At the GGA-PBEsol level, orthorhombic Ag-Cu compound Ag7Cu (Fmmm, No. 69) shows a lowest q = 0 optical phonon frequency ν_opt (minus sign if imaginary) of 66.47 cm⁻¹.
According to GGA-PBEsol, GaAl2Sb3 (C2221) has a lowest q = 0 optical phonon frequency ν_opt (minus sign if imaginary) of 52.11 cm⁻¹, an average lattice thermal conductivity at room temperature of 30.76 W m⁻¹ K⁻¹ and an orientation-averaged phonon thermal conductivity at room temperature for isotopically pure material of 31.32 W m⁻¹ K⁻¹.
According to HISS, rhombohedral Zr3O (zirconium oxide) (R-3c, No. 167) has a lowest q = 0 optical phonon frequency ν_opt (minus sign if imaginary) of 127.4 cm⁻¹.
According to r²SCAN, trigonal Sc2YAlN4 (scandium yttrium aluminum nitride) (P3m1, No. 156) has a lowest q = 0 optical phonon frequency ν_opt (minus sign if imaginary) of 130.0 cm⁻¹, an average ε∞ of 6.069 and a directionally averaged long-wavelength refractive index of 2.464.
At the SevenNet-0 (machine-learned potential) level, trigonal MgLaNi2Sb2 (magnesium lanthanum nickel antimonide) (P-3m1, No. 164) shows a lowest q = 0 optical phonon frequency ν_opt (minus sign if imaginary) of 51.79 cm⁻¹.
According to r²SCAN, cubic Ta-Cu-In compound TaCu2In (Fm-3m, No. 225) (+3% biaxial strain in the (110) plane) has a lowest q = 0 optical phonon frequency ν_opt (minus sign if imaginary) of 106.8 cm⁻¹.
According to r²SCAN, monoclinic Sc2S3 (scandium(III) sulfide) (C2/c, No. 15) has a lowest q = 0 optical phonon frequency ν_opt (minus sign if imaginary) of 116.6 cm⁻¹, an average lattice thermal conductivity at room temperature of 5.244 W m⁻¹ K⁻¹ and an orientation-averaged phonon thermal conductivity at room temperature for isotopically pure material of 5.260 W m⁻¹ K⁻¹.
According to rVV10, As2Se3 (P-3m1) (+0.8% biaxial strain in the (0001) plane) has a lowest q = 0 optical phonon frequency ν_opt (minus sign if imaginary) of 15.35 cm⁻¹.
According to GFN1-xTB (tight binding), Si4GeSn3 (P2) (+2.4% uniaxial strain along [001], other dimensions held) has a lowest q = 0 optical phonon frequency ν_opt (minus sign if imaginary) of 38.39 cm⁻¹.
According to HSE, orthorhombic WVC2 (tungsten vanadium carbide) (Pmm2, No. 25) has a lowest q = 0 optical phonon frequency ν_opt (minus sign if imaginary) of 193.8 cm⁻¹.
At the HSE level, tetragonal Cs2Ca2SbBi (P4mm, No. 99) shows a lowest q = 0 optical phonon frequency ν_opt (minus sign if imaginary) of 40.57 cm⁻¹.
At the r²SCAN level, monoclinic Sc-Mo compound ScMo5 (C2/m, No. 12) (+0.75% biaxial strain in the (001) plane) shows a lowest q = 0 optical phonon frequency ν_opt (minus sign if imaginary) of 141.3 cm⁻¹.
At the PET-OMat-S (machine-learned potential) level, V5Si (Cmmm) shows a lowest q = 0 optical phonon frequency ν_opt (minus sign if imaginary) of 154.5 cm⁻¹.
At the vdW-DF-cx level, L12 TaIr3 (at 2 GPa) shows a lowest q = 0 optical phonon frequency ν_opt (minus sign if imaginary) of 131.7 cm⁻¹.
At the PET-OMAD-S (machine-learned potential) level, tetragonal W4AlGe (tungsten aluminum germanide) (I422, No. 97) shows a lowest q = 0 optical phonon frequency ν_opt (minus sign if imaginary) of 106.3 cm⁻¹.
According to EAM (force field), orthorhombic W-Ag compound W5Ag (Cmmm, No. 65) has a lowest q = 0 optical phonon frequency ν_opt (minus sign if imaginary) of 114.6 cm⁻¹.
According to GGA-PBEsol, Ag2CuVTe4 (P-42m) has a lowest q = 0 optical phonon frequency ν_opt (minus sign if imaginary) of 38.74 cm⁻¹.
At the rVV10 level, monoclinic AgBS2 (C2/c, No. 15) (-1% biaxial strain in the (001) plane) shows a lowest q = 0 optical phonon frequency ν_opt (minus sign if imaginary) of 47.30 cm⁻¹.
At the GGA-PBEsol level, Mg2Zn3Se4Te (R3m) (-3.6% uniaxial strain along [1-100], other dimensions held) shows a lowest q = 0 optical phonon frequency ν_opt (minus sign if imaginary) of 19.58 cm⁻¹.
According to rVV10, trigonal SnPt2Se6 (tin platinum selenide) (P-3m1, No. 164) has a lowest q = 0 optical phonon frequency ν_opt (minus sign if imaginary) of 24.10 cm⁻¹.
According to GGA-PBEsol, YIrZn (Cmcm) has a lowest q = 0 optical phonon frequency ν_opt (minus sign if imaginary) of 87.45 cm⁻¹, a dimensionless electron–phonon coupling λel-ph of 0.323 and an electron mean free path at room temperature of 6.972 nm.
According to PET-OMat-S+D3(BJ) (machine-learned potential), tetragonal AgCuIn2Te4 (silver copper indium telluride) (I-4, No. 82) (at 3 GPa) has a lowest q = 0 optical phonon frequency ν_opt (minus sign if imaginary) of 17.86 cm⁻¹.
According to PET-OMat-S (machine-learned potential), cubic Mo-Pb compound Mo3Pb (Pm-3n, No. 223) has a lowest q = 0 optical phonon frequency ν_opt (minus sign if imaginary) of 74.32 cm⁻¹.
According to PET-OMat-S (machine-learned potential), orthorhombic Al4NAs3 (Pmm2, No. 25) (on the lattice of Ga4NAs3) has a lowest q = 0 optical phonon frequency ν_opt (minus sign if imaginary) of 83.17 cm⁻¹.